With rev-vdW-DF2 with HSE06 band edges, we obtain for Pb-site Sc in tetragonal TiPbO3 (No. 99) (with the pure elements as reservoirs) (remark: not checked against measurements) a defect formation energy E^f for a mid-gap Fermi level of -4.74 eV and a thermodynamically stable charge state at EF = E_VBM + Eg/2 of 1 e. With rev-vdW-DF2 with HSE06 band edges, we obtain for Ti-site K in cubic TiSrO3 (with the pure elements as reservoirs) (remark: not converged with the cell's size; not checked against measurements) a defect formation energy E^f for a mid-gap Fermi level of 10.42 eV and a thermodynamically stable charge state at EF = E_VBM + Eg/2 of -3 e. With HSE06, we obtain for Zn-site W in zincblende ZnS (with the pure elements as reservoirs) (remark: a hybrid suits this metal reservoir poorly; not checked against measurements) a defect formation energy E^f for a mid-gap Fermi level of 4.13 eV, a thermodynamically stable charge state at EF = E_VBM + Eg/2 of 1 e, a defect formation energy ΔHD,q (q = +2, EF = EV) of 0.93 eV, a defect formation energy ΔHD,q (q = +1, EF = EV) of 2.45 eV, a defect formation energy ΔHD,q (q = 0, EF = EV) of 4.85 eV and a defect formation energy ΔHD,q (q = -1, EF = EV) of 8.11 eV. Calculations on Ru on Bi's site in Aurivillius-phase SrBi2Ta2O9 (Cmc21) (in the growth that favours it most, with chemical potentials relative to the elements of 0 eV for Ru and -0.68 eV for Bi) with r²SCAN with HSE06 band edges (remark: not checked against measurements) yield a defect formation energy E^f for a mid-gap Fermi level of 1.52 eV. With HSE06, we obtain for Sb-site Be in stibnite Sb2S3 (on the 4c site with 6 S neighbours at a mean 2.84 Å, with the pure elements as reservoirs) (remark: not checked against measurements) a defect formation energy E^f for a mid-gap Fermi level of -0.86 eV, a thermodynamically stable charge state at EF = E_VBM + Eg/2 of -1 e, a defect formation energy ΔHD,q (q = +1, EF = EV) of -1.42 eV and a defect formation energy ΔHD,q (q = -1, EF = EV) of 0.06 eV. Calculations on Zn-site Mo in ordered Mg0.25Zn0.75Se (No. 215) (an ordered alloy, with the pure elements as reservoirs) with rev-vdW-DF2 with HSE06 band edges (remark: not checked against measurements) yield a defect formation energy E^f for a mid-gap Fermi level of 3.39 eV and a thermodynamically stable charge state at EF = E_VBM + Eg/2 of 1 e. Calculations on interstitial Li in Al7BN8 (Cm) (an ordered alloy, with the pure elements as reservoirs) with HSE06 (remark: a lower state may be missing; not checked against measurements) yield a defect formation energy E^f for a mid-gap Fermi level of 0.60 eV, a thermodynamically stable charge state at EF = E_VBM + Eg/2 of 1 e, a defect formation energy ΔHD,q (q = +1, EF = EV) of -1.92 eV and a defect formation energy ΔHD,q (q = 0, EF = EV) of 1.96 eV. Calculations on Pt at an interstitial site in Ta3N5 (No. 63) (with the pure elements as reservoirs) with rev-vdW-DF2 with HSE06 band edges (remark: a lower state may be missing; not checked against measurements) yield a defect formation energy E^f for a mid-gap Fermi level of 1.13 eV and a thermodynamically stable charge state at EF = E_VBM + Eg/2 of 2 e. With rev-vdW-DF2 with HSE06 band edges, we obtain for Al-site Bi in ordered In0.25Al0.75P (No. 215) (an ordered alloy, with the pure elements as reservoirs) (remark: not checked against measurements) a defect formation energy E^f for a mid-gap Fermi level of 2.96 eV and a thermodynamically stable charge state at EF = E_VBM + Eg/2 of 0.00 e. Calculations on Zn-site Co in ordered ZnSe0.25S0.75 (No. 215) (an ordered alloy, with the pure elements as reservoirs) with rev-vdW-DF2 with HSE06 band edges (remark: not checked against measurements) yield a defect formation energy E^f for a mid-gap Fermi level of 1.60 eV and a thermodynamically stable charge state at EF = E_VBM + Eg/2 of 0.00 e. With HSE06, we obtain for Bi-site Mo in BiSbTe3 (No. 10) (an ordered alloy, with the pure elements as reservoirs) (remark: an unsure finite-size correction; a hybrid suits this metal reservoir poorly; not checked against measurements) a defect formation energy E^f for a mid-gap Fermi level of 0.45 eV, a thermodynamically stable charge state at EF = E_VBM + Eg/2 of 0.00 e and a defect formation energy ΔHD,q (q = 0, EF = EV) of 0.45 eV. With rev-vdW-DF2 with HSE06 band edges, we obtain for Ge-site Rh in cristobalite-like GeSe2 (No. 122) (with the pure elements as reservoirs) (remark: not checked against measurements) a defect formation energy E^f for a mid-gap Fermi level of 1.37 eV and a thermodynamically stable charge state at EF = E_VBM + Eg/2 of -1 e. With rev-vdW-DF2 with HSE06 band edges, we obtain for Al-site Mn in ordered Ga0.5Al0.5Sb (No. 115) (an ordered alloy, with the pure elements as reservoirs) (remark: not checked against measurements) a defect formation energy E^f for a mid-gap Fermi level of 1.30 eV and a thermodynamically stable charge state at EF = E_VBM + Eg/2 of -1 e. With r²SCAN with HSE06 band edges, we obtain for Ce-site Ca in ceria (CeO2) (with the pure elements as reservoirs) (remark: not checked against measurements) a defect formation energy E^f for a mid-gap Fermi level of 4.79 eV and a thermodynamically stable charge state at EF = E_VBM + Eg/2 of -2 e. Calculations on Pt at an interstitial site in hafnon (HfSiO4) (with the pure elements as reservoirs) with rev-vdW-DF2 with HSE06 band edges (remark: a lower state may be missing; not checked against measurements) yield a defect formation energy E^f for a mid-gap Fermi level of 6.38 eV and a thermodynamically stable charge state at EF = E_VBM + Eg/2 of 0.00 e. Calculations on Ni on Al's site in Al2SbAs (P-4m2) (an ordered alloy, with the pure elements as reservoirs) with r²SCAN+rVV10 with HSE06 band edges (remark: not checked against measurements) yield a defect formation energy E^f for a mid-gap Fermi level of 1.78 eV and a thermodynamically stable charge state at EF = E_VBM + Eg/2 of -1 e. With HSE06, we obtain for Zn-site Ru in ordered Mg0.5Zn0.5Se (No. 115) (an ordered alloy, with the pure elements as reservoirs) (remark: a hybrid suits this metal reservoir poorly; not checked against measurements) a defect formation energy E^f for a mid-gap Fermi level of 2.80 eV, a thermodynamically stable charge state at EF = E_VBM + Eg/2 of 0.00 e, a defect formation energy ΔHD,q (q = +2, EF = EV) of 1.44 eV, a defect formation energy ΔHD,q (q = +1, EF = EV) of 1.88 eV, a defect formation energy ΔHD,q (q = 0, EF = EV) of 2.80 eV and a defect formation energy ΔHD,q (q = -1, EF = EV) of 5.08 eV. With r²SCAN+rVV10 with HSE06 band edges, we obtain for Bi on S's site in Ge4SeS3 (P-1) (an ordered alloy, on the 2i site with 3 Ge neighbours at a mean 2.43 Å, with the pure elements as reservoirs) (remark: not checked against measurements) a defect formation energy E^f for a mid-gap Fermi level of 1.97 eV and a thermodynamically stable charge state at EF = E_VBM + Eg/2 of -1 e. With rev-vdW-DF2 with HSE06 band edges, we obtain for Cr at an interstitial site in Dy2O3 (No. 206) (with the pure elements as reservoirs) (remark: a lower state may be missing; an unsure finite-size correction; the guest's 4f shell is frozen; not checked against measurements) a defect formation energy E^f for a mid-gap Fermi level of 2.00 eV and a thermodynamically stable charge state at EF = E_VBM + Eg/2 of 3 e. Calculations on Au on Mg's site in Mg3CdTe4 (P-43m) (an ordered alloy, with the pure elements as reservoirs) with r²SCAN+rVV10 with HSE06 band edges (remark: not checked against measurements) yield a defect formation energy E^f for a mid-gap Fermi level of 2.76 eV and a thermodynamically stable charge state at EF = E_VBM + Eg/2 of -1 e. With HSE06, we obtain for Cd-site Bi in zincblende CdTe (No. 216) (with the pure elements as reservoirs) (remark: not checked against measurements) a defect formation energy E^f for a mid-gap Fermi level of 1.59 eV, a thermodynamically stable charge state at EF = E_VBM + Eg/2 of 1 e, a defect formation energy ΔHD,q (q = +1, EF = EV) of 0.80 eV and a defect formation energy ΔHD,q (q = 0, EF = EV) of 2.32 eV. With HSE06, we obtain for K on Pb's site in galena (PbS) (Fm-3m) (with the pure elements as reservoirs) (remark: not checked against measurements) a defect formation energy E^f for a mid-gap Fermi level of -1.30 eV, a thermodynamically stable charge state at EF = E_VBM + Eg/2 of -1 e and a defect formation energy ΔHD,q (q = -1, EF = EV) of -0.90 eV. With r²SCAN with HSE06 band edges, we obtain for Zn-site Be in zincblende ZnSe (with the pure elements as reservoirs) (remark: not checked against measurements) a defect formation energy E^f for a mid-gap Fermi level of 0.00 eV and a thermodynamically stable charge state at EF = E_VBM + Eg/2 of 0.00 e. With r²SCAN with HSE06 band edges, we obtain for As on P's site in Ga3AlP4 (P-43m) (an ordered alloy, with the pure elements as reservoirs) (remark: not checked against measurements) a defect formation energy E^f for a mid-gap Fermi level of 0.22 eV and a thermodynamically stable charge state at EF = E_VBM + Eg/2 of 0.00 e.